At the DFT (PBEsol) level, Au1 In1 Pd4 in C2/m shows a formation enthalpy of -0.33 eV/atom. According to hybrid DFT (HSE06), Be1 Ge1 P4 Sn1 Zn1 in I-4 has a formation enthalpy of -0.26 eV/atom. According to DFT (r2SCAN), TaNb3Mn2Ru6 in I4mm has a formation enthalpy of -0.36 eV/atom. According to MS1, Ir3InAl2 in P4/mmm (remark: doubtful: it includes the strain energy of another functional's geometry) has a formation enthalpy of -0.68 eV/atom. According to DFT (PBEsol), Al2 Ge1 Ni2 Ta1 in I4/mmm has a formation enthalpy of -0.42 eV/atom. At the DFT (PBEsol) level, Ba2 Hg1 P2 in Cmc2$_1$ shows a formation enthalpy of -0.88 eV/atom. At the AM05 level, As1 Ba2 N1 Zn1 in P2$_1$/m (remark: doubtful: it includes the strain energy of another functional's geometry) shows a formation enthalpy of -0.73 eV/atom. According to DFT (r2SCAN), Al5 Cu2 Ni3 in Cmmm has a formation enthalpy of -0.52 eV/atom. At the DFT (PBEsol) level, Se1 Te1 Zn2 in Pmc2$_1$ shows a formation enthalpy of -0.51 eV/atom. According to MACE-MPA-0 (machine-learned potential), Mn1 Pd6 Rh2 in C2/m (remark: not the ground state) has a formation enthalpy of -0.05 eV/atom. According to hybrid DFT (HSE06), Al5NP3As in Imm2 (remark: doubtful: it includes the strain energy of another functional's geometry) has a formation enthalpy of -0.69 eV/atom. At the r2SCAN+D3(BJ)-ATM level, Mg1 O6 Sc2 Sn1 in P-3m1 shows a formation enthalpy of -2.87 eV/atom. At the SevenNet-0 (machine-learned potential) level, Al2 Ir2 Ni1 Ru3 in P4/mmm shows a formation enthalpy of -0.28 eV/atom. According to hybrid DFT (HSE06), Nb1 O8 V3 in Pm (remark: doubtful: it includes the strain energy of another functional's geometry) has a formation enthalpy of -2.59 eV/atom. At the DFT (r2SCAN) level, Hf4 Sb2 V1 Zr2 in Amm2 shows a formation enthalpy of -0.39 eV/atom. According to DFT (r2SCAN), ScHfZrZn3 in I4/mmm has a formation enthalpy of -0.32 eV/atom.